DFT results

r²SCAN gives TaCo3Ir [Cmmm] an energy of formation of -0.2 eV/atom.

PBE gives K2Be3S4 [C222] an energy of formation of -1.1 eV/atom.

r2SCAN+U gives MnU2O6 [P4_2/mnm] an energy of formation of -3.3 eV/atom.

PBE predicts that monoclinic HfO2 [P21/c] (no spin) has an energy of formation of -3.5 eV/atom. Experimentally, HfO2 (monoclinic, P21/c) has a formation enthalpy of -1144.7 kJ/mol (298 K).

r²SCAN gives NaAcTi2O6 [Fm-3m] an energy of formation of -3.3 eV/atom.

PBE gives cesium orthoarsenate [Pmmn] an energy of formation of -1.7 eV/atom. Measurements on Cs3AsO4 (phase not stated) find a formation enthalpy of -1668.5 kJ/mol (298.15 K).

HSE06 gives Ba2PtO3 [Immm] an energy of formation of -2.0 eV/atom.

r²SCAN predicts that AcPdSb [F-43m] has an energy of formation of -1.2 eV/atom.

r²SCAN gives ZrCo3BeB [P6/mmm] (without spin polarization) an energy of formation of -0.4 eV/atom.

r²SCAN predicts that CuNi3O4 [I4/mmm] has an energy of formation of -1.0 eV/atom.

r2SCAN+rVV10 predicts that 2H-molybdenum diselenide has an energy of formation of -0.8 eV/atom. Experimentally, it has a formation enthalpy of -234.4 kJ/mol, or -0.8098 eV/atom (298 K, fluorine combustion calorimetry).

r²SCAN gives CaSc2S4 [Pnma] an energy of formation of -2.3 eV/atom.

r²SCAN predicts that NiBeSi [Pnma] (without spin polarization) has an energy of formation of -0.3 eV/atom.

r²SCAN gives LuMgPb [I4/mmm] an energy of formation of -0.4 eV/atom.

r²SCAN gives Ti6PdCd2 [I4/mmm] (without spin polarization) an energy of formation of -0.2 eV/atom.

r²SCAN gives ilmenite-type manganese metastannate an energy of formation of -1.9 eV/atom.

r2SCAN+rVV10 predicts that Na5BiS4 [Immm] has an energy of formation of -1.1 eV/atom.

r²SCAN predicts that PbS2 [I4/mcm] has an energy of formation of -0.4 eV/atom.

r2SCAN+rVV10 gives cesium sodium scandium chloride [R-3m] an energy of formation of -2.5 eV/atom.

PBE gives SmTl [I4_1/amd] an energy of formation of -0.3 eV/atom.

PBE gives KAl2S2I3 [P-1] (without spin polarization) an energy of formation of -1.0 eV/atom.

r²SCAN predicts that U4Ir7Be6 [Im-3m] has an energy of formation of -0.5 eV/atom.

r²SCAN gives K2RuCuAs2 [P-4m2] an energy of formation of -0.3 eV/atom.

r²SCAN gives Li3Ca2Ni3N3 [P-62m] an energy of formation of -0.5 eV/atom.